First-principles data

rutile iron difluoride [P4₂/mnm] by DFT-PBE (remark: doubtful: it relaxed to a cell whose proportions differ from the given one's by over 8%) → maximum local spin moment 3.512 Bohr magnetons; vs measured: ordered moment 4 μB (for Fe, 23 K)
NiZr2O5 [Cmcm] by DFT (r2SCAN) → maximum local spin moment 1.690 Bohr magnetons
VMoSe2Te2 [P3m1] by PBE+D3(BJ) → maximum local spin moment 0.806 Bohr magnetons
TiYSc₂O₆ [R32] by DFT-PBE → maximum local spin moment 0.791 Bohr magnetons